{"compound": "tetragonal WCo2Zn", "space_group": "P4/mmm, tetragonal", "system": "-2.4% biaxial (001) strain at constant perpendicular cell length", "method": "SevenNet-l3i5 (machine-learned potential)", "remark": "doubtful: it relaxed to a cell whose proportions differ from the given one's by over 8%", "strain energy [meV atom⁻¹]": 34.09, "average in-plane normal stress (+ tensile, − compressive) [GPa]": -19.49}
{"compound": "SnGe2SiSe8", "space_group": "P-4", "system": "-1% biaxial strain in the (100) plane", "method": "MACE-MPA-0 (machine-learned potential)", "strain energy [meV atom⁻¹]": 0.781, "average in-plane normal stress (+ tensile, − compressive) [GPa]": -0.430}
{"compound": "Zr6FeGaSn", "space_group": "P-6", "system": "-2% biaxial strain in the (0001) plane", "method": "PET-OMAD-S (machine-learned potential)", "strain energy [meV atom⁻¹]": 5.220, "average in-plane normal stress (+ tensile, − compressive) [GPa]": -1.816}
{"compound": "triclinic Hf3PtSe8", "space_group": "P1, triclinic", "system": "(001) biaxial strain, ε = -3%", "method": "r2SCAN+D3(BJ)", "strain energy [meV atom⁻¹]": 12.85, "average in-plane normal stress (+ tensile, − compressive) [GPa]": -2.872}